compound  symmetry  system  functional  density of states within about 0.4 eV of the Fermi energy [states/eV per atom]
Ta5Si3  Fmmm  point defect Pb(Ta) (11-fold site), substituted fraction x = 1/20  TM  0.395